Simulation summary

Compound, Space group, Functional, Result
YLa3P4, #65, r2SCAN+rVV10, imaginary part of the interband dielectric function at 3 eV 8.2; imaginary part of the interband dielectric function at 5 eV 8.3
Ba3O2S, #164, r2SCAN meta-GGA, mean Bader atomic volume of barium 25.9 Å³; mean Bader atomic volume of oxygen 18.9 Å³; mean Bader atomic volume of sulfur 32.6 Å³
La3OS3, Pnma, r2SCAN meta-GGA, magnetization M 0.0 Bohr magnetons per atom
Tl3AsSe4, #62, r2SCAN+rVV10, E_form -0.3 eV per atom
Au5PdCa6, #65, r2SCAN meta-GGA, density of states at the Fermi level 0.62 per eV per atom
BaFeAgP, P4/nmm, r2SCAN meta-GGA, calculated band gap 0.0 eV
W3NpTl2O12, #166, r2SCAN meta-GGA, modulus of the Np atomic spin moment with SO coupling 2.39 μ_B; total spin moment M_spin with spin–orbit coupling (SOC) 2.84 μB per formula unit
Au7La3Ge4, #12, r2SCAN meta-GGA, E_form -0.7 eV per atom